formula; symmetry; case; method; remark; result
ordered CaSn0.5Ge0.5; Amm2; -; GGA-PBE; -; "lattice constant a 4.208 Å; lattice constant b 4.715 Å; lattice constant c 11.29 Å; density 4.026 g/cm³; mean distance to the nearest neighbour 2.975 Å; shortest distance between two atoms 2.787 Å"
NbWS4; Cm; isolated sheet, 1 layer thick; GGA-PBE; doubtful: it includes the strain energy of another functional's geometry; energy of formation -0.95 eV per atom
hexagonal NiSe; P63/mmc; neutral Ni-on-Se antisite, 32-atom cell, Ni-rich; SevenNet-0 (machine-learned potential); -; defect formation energy 1.06 eV
Hf3Se5Te; -; isolated sheet; HSE06 hybrid DFT; -; electron affinity 4.73 eV
ordered Hf0.5Zr0.5SiO4; I-4m2; Al atom occupying a Si lattice site (AlSi) (site 1 of 2), x_Al = 12.5%; GGA-PBEsol; doubtful: the moment doesn't fit the electron count, so bands are partly filled on this k-mesh; "theoretical widest gap near the Fermi level 4.756 eV; theoretical gap between filled and empty levels 0.000 eV"
GST124 (GeSb2Te4); R-3m; -; GGA-PBEsol; -; density of states within about 0.4 eV of the Fermi level 0.436 states/eV per atom
LuHf2Zr; P-6m2; (11-20) surface, film thickness 8.1 Å; GGA-PBEsol; -; surface energy 1.73 J/m²
TiSSe; R3m; sheet, 3 layers; PBE+D3(BJ); -; "mean distance to the nearest neighbour 2.468 Å; height between the outermost atoms 15.10 Å; mean spacing of the layers 5.989 Å"